orthorhombic Ti3WPd2 (Cmmm) by HSE06 => calculated band gap 0.00 eV
trigonal ordered GaAs0.5Sb0.5 (P3m1), under 8 GPa pressure by r2SCAN0 => calculated band gap 1.19 eV; vs experiment: GaAs0.5Sb0.5 (alloy, F-43m) at ambient pressure: band gap = 0.81 eV
Hf4CuGa (I422), on the lattice of Ta4CuGa by r2SCAN-L => calculated band gap 0.00 eV
IrPd (P4/mmm) by GGA-PBEsol => calculated band gap 0.00 eV